First-principles data

| formula | space group | case | method | remark | result |
|---|---|---|---|---|---|
| Ti in place of one Al atom 5.4 Å below the Al-terminated Al3Ti(110) surface | - | - | RPBE on rescaled rev-vdW-DF2 geometries | the same calculation in rev-vdW-DF2 missed its lab check on pure metals | Ti-for-Al substitution energy vs. solid titanium and aluminum 0.74 eV |
| initially bare Ru(0001), after adsorbing 7.9 Br per nm² | - | reaction Br(g) → Br(surface), 0.76 nm² cell | RPBE//r2SCAN+rVV10 | r2SCAN+rVV10 missed its lab check | ΔE_r averaged over coverage from 0 to this value -2.50 eV |
| rhodium aluminide (RhAl) | Pm-3m | self-supporting film (orientation (110), thickness 0.63 nm), 3-atomic-layer slab, ordered Cl adsorption on the top side at a coverage of 8 × 10¹⁴ atoms/cm² | DFT (r2SCAN) | - | DOS at E_F per conductor atom 0.342 states/(eV atom) |
| atomic H adsorbed on 4H-SiC(0001), with one H on each top Si atom | - | coverage 1.02 per nm², reacted: H2 (with H from the surface, unbound) | r2SCAN+rVV10 | not checked against measurements; other products may be lower | reactive adsorption energy E_ads vs. gas-phase adsorbate (more negative = stronger binding) -0.76 eV |
| gaseous Zn(vinyl)2 | - | name: divinylzinc | r2SCAN-D4//ωB97X-D3(BJ) | not checked against measurements | vertical IE 9.09 eV; adiabatic ionization energy 8.70 eV |
| free-standing α-Ga2O3(01-12) slab (corundum, R-3c) with 8 cation layers | - | indices for (a, b, c) = (5.0, 5.0, 13.4) Å, 1 HF(ads) per 27 Å² on each side | r2SCAN+rVV10 | not checked against measurements | d_1,2 (cation layers numbered from the surface, mean of both surfaces) 1.528 Å; d_2,3 (cation layers numbered from the surface, mean of both surfaces) 2.117 Å; d_3,4 (cation layers numbered from the surface, mean of both surfaces) 1.526 Å; d_4,5 (cation layers numbered from the surface, mean of both surfaces) 2.099 Å |
| RuO4 adsorbate on Si–CH3-functionalized α-cristobalite SiO2(101) (Si–CH3: 4.9 nm⁻²) | - | adsorbed as the whole molecule, 0.61 per square nanometre | ωB97M-V//r2SCAN+rVV10 | not checked against measurements; at best metastable, as a reacted form is lower in r2SCAN+rVV10 | adsorption energy E_ads (negative = exothermic) -0.33 eV |
| the gas-phase dissociative electron attachment e⁻ + SnF2(OH)2 → SnF2(OH)⁻ + OH | - | - | r2SCAN-D4//ωB97X-D3(BJ) | not checked against measurements | thermochemical threshold at 0 K -0.07 eV |
| a free-standing (111) film of 5 cation layers cut from polar orthorhombic (Pca21) ZrO2 | - | polar axis c, at +3% biaxial strain, with 1 × (OH⁻ added on the positive face and H⁺ added on the negative face) per 49 Å² cell | r2SCAN+rVV10 | not checked against measurements | mean bond length ⟨d⟩ between OH and its 2 cation neighbours on the face with negative bound charge 2.24 Å; average Bader charge q_B of OH bridging 2 cations on the negatively polarised face -0.72 e |
| initially bare NiO(100), after replacing 5.8 O per nm² by 2 Cl each | - | 1.38 nm² cell | r2SCAN+rVV10 | a rebuilt layer, which a real surface needn't reach | mean net Bader charge before modification, lifted surface Ni atoms bonded to 4 added Cl atoms 1.24 e; mean q_Bader(Ni) after modification, lifted surface Ni bonded to 4 added Cl atoms 1.11 e |
| an isolated pair of neutral W and Ir atoms | - | lowest electronic state found, positive if the Ir end is positive | scalar-relativistic r2SCAN | - | dipole moment function μ(R) at R = 0.45 Å -0.93 D; dipole moment function μ(R) at R = 0.5 Å -0.70 D; dipole moment function μ(R) at R = 0.6 Å -2.33 D; dipole moment function μ(R) at R = 0.7 Å 0.02 D; dipole moment function μ(R) at R = 0.8 Å -2.64 D; dipole moment function μ(R) at R = 0.9 Å -1.93 D |
| α-quartz GeO2 | P3121 | P on Ge's site, charge +1, atom: Ge with 4 O at 1.73 to 1.82 Å, 3.1 Å from the defect | HSE06 ΔSCF on r2SCAN geometries | such values missed their lab check | Ge 2p core-level shift relative to the perfect crystal 1.07 eV |
| vacuum-separated Hf0.5Zr0.5O2 (111) slab containing 3 cation planes and constructed from the non-centrosymmetric orthorhombic structure (space group Pca2_1) | - | spontaneous polarization along c, Hf/Zr/Hf/Zr plane sequence, top and bottom surfaces each with 4 H2O added per 45 Å² | r2SCAN+rVV10 | not checked against measurements | layer-averaged bond length for cation layer 1 (layer 1 at the positive polar face) 2.126 Å; layer-averaged bond length for cation layer 2 (layer 1 at the positive polar face) 2.130 Å; layer-averaged bond length for cation layer 3 (layer 1 at the positive polar face) 2.136 Å |
| Lu–Au pair (neutral atoms, isolated) | - | pair energy minus the sum of the isolated-atom energies, lowest state found | scalar-relativistic LDA | not checked against measurements | pair potential V(r) at r = 0.45 Å 7420.8 eV; pair potential V(r) at r = 0.5 Å 5219.6 eV; pair potential V(r) at r = 0.6 Å 2639.7 eV; pair potential V(r) at r = 0.7 Å 1436.4 eV; pair potential V(r) at r = 0.8 Å 816.6 eV; pair potential V(r) at r = 0.9 Å 477.8 eV |
| scandium trialuminide (Al3Sc) | Pm-3m | Cl_i, lowest-energy site, Cl referenced to HCl with H2 as by-product | PBEsol on rescaled r2SCAN geometries | not checked against measurements | E_sol (no ZPE) 4.09 eV; E_sol incl. r2SCAN ZPE 4.08 eV |
| gas-phase negative ion formation via e⁻ + TaO(NH2) → Ta(NH2)⁻ + O | - | - | CCSD(T)//ωB97X-D3(BJ) | not checked against measurements | thermochemical threshold at 0 K 7.83 eV |